Simulation summary

Within DFT-r2SCAN, V₂RhIn₅Zn₄O₁₈ (C2/m) is found to have a volume per atom of 12 Å3/atom. Within r²SCAN+rVV10, thallium gallium telluride (TlGa₁₃Te₂₀) (R3) is found to have a shear modulus of 15 GPa and a Young's modulus of 39 GPa. TlSe-type InTlS₂ was studied in DFT-r2SCAN, where its magnetic moment per atom equals 0.0 μB per atom. Within DFT-HSE06, palladium platinum selenide (Pd₃Pt₅Se₈) (P2/m) is found to have a volume per atom of 20 Å3/atom.